DFT results

Sc4BiSb2 (I-42d), neutral H interstitial, 28-atom cell, from the pure elements by DFT (PBEsol) → formation enthalpy -0.36 eV
orthorhombic Ge2MoSi2W (No. 38) by N12 → density of electronic states g(E) within roughly 0.4 eV on either side of the Fermi level 0.192 states/eV per atom
orthorhombic GaYZr2 (No. 63), (1 1 0) face, 8.3 Å thick layer by DFT-LDA → density of electronic states g(E) within roughly 0.2 eV on either side of the Fermi level 1.190 states/eV per atom
orthorhombic CuHfPd2 (No. 59), (1 0 0) face, 4.5 Å thick layer by HSE06 hybrid DFT → density of electronic states g(E) within roughly 0.2 eV on either side of the Fermi level 0.348 states/eV per atom